With ωB97M-V//ωB97X-D3(BJ), we obtain for the gas-phase dissociation FeH(CO)⁺ → FeH⁺ + CO (remark: not checked against measurements) a dissociation energy at 0 K of 1.09 eV.